ZnRh2 (Fd-3m), on the lattice of MgRh2 by r2SCAN -> spin polarisation near the Fermi level -41.07 %, largest spin moment on one atom 0.294 μB